HSE06 predicts that orthorhombic Li₄GeSiO₆ in Pmn2₁ has a computed band gap of 6.24 eV.
HSE06 predicts that tetragonal Ca₂Mg₂ThGe₃O₁₂ in I4̄2d has a computed band gap of 4.97 eV.
r2SCAN gives Gd3AlS6 in Cmc21 a computed band gap of 2.50 eV.
HSE06 gives monoclinic Ge₂WO₂F₆ in Pc a computed band gap of 4.22 eV.
HSE06+D3 gives Ge7Se12Cl4 in P-4 a computed band gap of 2.56 eV.
r2SCAN gives rhombohedral LiCa₂IO₆ in R3̄ a computed band gap of 3.86 eV.
HSE06 gives rhombohedral CsYS₂ in R3̄m a computed band gap of 3.07 eV.
G0W0 with spin-orbit coupling predicts that triclinic Mg₉PdSi₁₀P₂₀ in P1 has a computed band gap of 1.25 eV.
HSE06 predicts that orthorhombic Al₂PuN₃ in Cmc2₁ has a computed band gap of 1.64 eV.
HSE06 predicts that CsLaNb2O7 in Pmc21 has a computed band gap of 3.67 eV.
HSE06 predicts that orthorhombic La₁₅TcO₁₆Se₄S₈ in Pmm2 has a computed band gap of 2.83 eV.
HSE06 predicts that monoclinic PdAlGeIrTe₂ in P2₁/c has a computed band gap of 0.78 eV.
r2SCAN gives hexagonal Ti₂Nb₃N₆ in P6₃/mcm a computed band gap of 0.00 eV.
an optimally tuned hybrid with spin-orbit coupling predicts that orthorhombic ScH₂I in Pcca has a computed band gap of 2.43 eV.
r2SCAN predicts that rhombohedral Rb₂NaSc₇Al₈F₄₈ in R3̄m has a computed band gap of 5.91 eV.
HSE06 predicts that NaNbSiO5 in P21/c has a computed band gap of 5.04 eV.
HSE06 gives tetragonal Ti₄ON in I4₁md a computed band gap of 0.00 eV.
HSE06 gives orthorhombic LuFeO3 in Pnma a computed band gap of 3.68 eV. In the lab, it shows an optical gap of 2.06 eV (orthorhombic perovskite, powder, UV-visible absorbance).
HSE06 predicts that orthorhombic Ag₂BiIF₄ in Pnma has a computed band gap of 2.60 eV.
HSE06 predicts that brannerite-type MgV₂O₆ has a computed band gap of 4.06 eV.
HSE06 predicts that KLaNb4O12 in Pmc21 has a computed band gap of 4.26 eV.
HSE06 gives orthorhombic Ag₂SiSe₃ in Cmc2₁ a computed band gap of 1.49 eV.
HSE06 predicts that trigonal KAc₂AsTe₂ in P3̄m1 has a computed band gap of 1.49 eV.
r²SCAN+rVV10 gives trigonal Ga₆Se₇ in P3m1 a computed band gap of 1.14 eV.